DFT results

At the transition-state theory on rev-vdW-DF2//r²SCAN+rVV10 level, the reaction O-Mn(C5H5)* + N2H4 → O-Mn(NHNH2)* + CpH (co-reactant's ligand exchange; following O-H* + MnCp2 → O-Mn(C5H5)* + CpH; the grafted Mn is bonded to one O and one OH of the surface) on α-cristobalite SiO2(101) with 4.9 Q3 silanols (single Si-OH) per nm² (A = 1.63 nm² per surface cell) (remark: r2SCAN+rVV10 missed its lab check on barriers; the products lie above the transition state; the reference surface isn't in its lowest form) shows a log10 of the rate constant of crossing the barrier in s⁻¹ (from the adsorbed state, 300 °C) of 5.5 and a log10 of the rate constant of crossing the barrier in s⁻¹ (from the adsorbed state, 400 °C) of 6.5.